Q: What does r2SCAN+rVV10 give for fluorinated m-HfO2(-111) (18.3 F/nm²) with adsorbed NF3 (undissociated, 0.76 molecules/nm²) (remark: the surface is metastable, as it has a lower form)?
A: The shortest adsorbate–surface N–Hf distance is 3.12 Å and the largest Δr(F–N) upon adsorption is -0.014 Å.